Simulation summary

PET-OMat-S (machine-learned potential) run on C1 Ge1 Si4 (P3m1), substitutional Bi impurity at the Ge site, 1 in every 4, with -2% equibiaxial strain parallel to (0001) in the ordered crystal's frame finished: substitution energy E_sub = 2.24 eV